Simulation summary

## Zn segregated at the Σ7 (321)[-111] symmetric tilt grain boundary in fcc Rh, one solute per 0.81 nm² of boundary area
RPBE results
remark: only its sign in r2SCAN was checked against measurements
Rice-Wang change in the work of separation per solute atom (negative if embrittling) (solute at its most stable site on either fracture surface): -0.78 eV

## P at the coincidence interface of Cu(111) with Ti(0001), one solute atom per 0.66 nm², matched at 4:3 surface cells, rotated by 30°, Ti strained by -0.6% and -0.6%
r²SCAN results
remark: this method missed its lab check; an idealized interface, with no sites tried inside the Ti; the conductor would break within itself first
Rice-Wang change in the work of separation per solute atom (negative if embrittling) (solute on the Ti fracture surface): -1.49 eV
change in the work of separation per area (solute on the Ti fracture surface): -0.36 J/m²

## Ag at the coincidence-site interface joining Mo(110) to TiN(001), A = 0.84 nm² per solute, coincidence lattice of 12:10 surface meshes, azimuthal rotation 26.2°, TiN strained by -1.9% and -4.1%
PBEsol results
remark: the same calculation in r2SCAN missed its lab check; an idealized interface, with no sites tried inside the TiN; the fracture surfaces are metastable
Rice-Wang change in the work of separation per solute atom (negative if embrittling) (solute on the TiN fracture surface): 1.01 eV

## Zr at the coincidence interface of Ru(0001) with Ta-terminated WC-type TaN(0001), one solute atom per 1.01 nm², matched at 16:13 surface cells, rotated by 13.9°, TaN strained by 2.2% and 2.2%
r²SCAN results
remark: this method missed its lab check; an idealized interface, with no sites tried inside the TaN; the host has moments that may be an artifact; the conductor would break within itself first
Rice-Wang change in the work of separation per solute atom (negative if embrittling) (solute on the TaN fracture surface): 0.20 eV
change in the work of separation per area (solute on the TaN fracture surface): 0.03 J/m²

## substitutional Zn on the Al sublattice at the Σ5 (310)/[001] STGB in θ-CuAl₂, one solute per 0.91 nm² of boundary area
PBEsol results
remark: not checked against measurements
Rice-Wang change in the work of separation per solute atom (negative if embrittling) (solute at its most stable site on either fracture surface): -0.11 eV

## Cu at the coincidence-site interface joining Rh(111) to TiN(001), A = 1.00 nm² per solute, coincidence lattice of 16:11 surface meshes, azimuthal rotation 4.3°, TiN strained by 2.4% and -0.8%
RPBE results
remark: the same calculation in r2SCAN missed its lab check; an idealized interface, with no sites tried inside the TiN
Rice-Wang change in the work of separation per solute atom (negative if embrittling) (solute on the TiN fracture surface): 1.82 eV

## H at the Σ11 (332)[1-10] symmetric tilt grain boundary in fcc Cu, one solute atom per 1.20 nm²
RPBE results
remark: only its sign in r2SCAN was checked against measurements
Rice-Wang change in the work of separation per solute atom (negative if embrittling) (solute at its most stable site on either fracture surface): -0.56 eV

## cobalt substituting for copper at the coincidence interface of Al-terminated θ-phase CuAl₂(001) with TiN(001), A = 0.72 nm² per solute, coincidence lattice of 1:4 surface meshes, azimuthal rotation 0°, TiN strained by 0.3% and 0.3%
r²SCAN results
remark: this method missed its lab check; an idealized interface, with no sites tried inside the TiN
Rice-Wang change in the work of separation per solute atom (negative if embrittling) (solute on the CuAl2 fracture surface): 0.28 eV
change in the work of separation per area (solute on the CuAl2 fracture surface): 0.06 J/m²

## indium at the Mo(110)//bcc Ta(110) coincidence interphase boundary, 0.63 nm² of interface per solute atom, supercell with 9:8 surface cells, rotation angle 19.5°, in-plane strains in Ta of 1.1% and 1.1%
RPBE results
remark: the same calculation in r2SCAN missed its lab check; an idealized interface, with no sites tried inside the Ta; an atom of the conductor has entered the other material
Rice-Wang change in the work of separation per solute atom (negative if embrittling) (solute on the Ta fracture surface): -1.62 eV

## Co at an Al site of the [-111] Σ7 (321) symmetric tilt grain boundary in RuAl with the CsCl structure, one solute per 1.00 nm² of boundary area
RPBE results
remark: not checked against measurements
Rice-Wang change in the work of separation per solute atom (negative if embrittling) (solute at its most stable site on either fracture surface): 0.34 eV

## scandium at the coincidence-lattice interface of copper (111) with the nitrogen-terminated (111) face of TiN, A = 0.66 nm² per solute, coincidence lattice of 4:3 surface meshes, azimuthal rotation 30°, TiN strained by -2.4% and -2.4%
RPBE results
remark: the same calculation in r2SCAN missed its lab check; an idealized interface, with no sites tried inside the TiN; the two sides sheared, so it depends on the coverage
Rice-Wang change in the work of separation per solute atom (negative if embrittling) (solute on the TiN fracture surface): -1.10 eV

## yttrium at the Σ19 (116)[1-10] symmetric tilt boundary of body-centered cubic Mo, one solute per 0.61 nm² of boundary area
PBEsol results
remark: only its sign in r2SCAN was checked against measurements
Rice-Wang change in the work of separation per solute atom (negative if embrittling) (solute left where the cleavage finds it): 0.26 eV